{"formula": "MgF2", "sg": "Pbcn", "case": "interstitial S", "xc": "the study of a defect (r²SCAN, against HSE06's band edges)", "defect's formation energy in mid-gap, under the growth that favours it [eV]": 5.76, "interstitial's formation energy in mid-gap, from its element [eV]": 5.76}
{"formula": "SrNb8O14", "sg": "Pbam", "case": "interstitial Al", "xc": "the study of a defect (r²SCAN, against HSE06's band edges)", "defect's formation energy in mid-gap, under the growth that favours it [eV]": -0.13, "interstitial's formation energy in mid-gap, from its element [eV]": -2.11}
{"formula": "magnesium cadmium telluride MgCd3Te4", "sg": "Amm2", "case": "Sb substitutional on Te (Sb_Te)", "xc": "the study of a defect (r²SCAN+rVV10, against HSE06's band edges, with one trapped carrier's self-interaction removed)", "defect's formation energy in mid-gap, under the growth that favours it [eV]": 0.75}
{"formula": "gallium aluminum antimonide GaAl3Sb4", "sg": "P-43m", "case": "Co substitutional on Al (Co_Al)", "xc": "the study of a defect (r²SCAN+rVV10, against HSE06's band edges)", "defect's formation energy in mid-gap, under the growth that favours it [eV]": 1.76}
{"formula": "wurtzite InAs", "case": "C substitutional on As (C_As)", "xc": "the study of a defect (r²SCAN, against HSE06's band edges)", "defect's formation energy in mid-gap, under the growth that favours it [eV]": 2.71}
{"formula": "mercury beryllium selenide Hg4BeSe5", "sg": "I-4", "case": "Cd in an interstitial position (Cd_i)", "xc": "the study of a defect (r²SCAN+rVV10, against HSE06's band edges)", "defect's formation energy in mid-gap, under the growth that favours it [eV]": 0.79, "interstitial's formation energy in mid-gap, from its element [eV]": -0.16}
{"formula": "Mg2Si2As3P", "sg": "C2", "case": "Pd substitutional on Si (Pd_Si)", "xc": "the study of a defect (r²SCAN, against HSE06's band edges)", "defect's formation energy in mid-gap, under the growth that favours it [eV]": 2.58, "defect's formation energy in mid-gap on its cheapest site, under the growth that favours it [eV]": 2.58}
{"formula": "GeSi7", "sg": "P-43m", "case": "Fe in an interstitial position (Fe_i)", "xc": "the study of a defect (r²SCAN, against HSE06's band edges)", "defect's formation energy in mid-gap, under the growth that favours it [eV]": 2.47, "interstitial's formation energy in mid-gap, from its element [eV]": 1.62}